DFT results

Calculations on SOCl2 adsorbed on α-quartz SiO2(0001) with 9.7 geminal silanols per nm² (coverage 0.70 per nm², intact) with r2SCAN+rVV10 yield a nearest nonbonded approach of adsorbate S to surface O of 3.00 Å, a largest change in S-O bond length on adsorption of 0.006 Å and a largest change in S-Cl bond length on adsorption of -0.005 Å.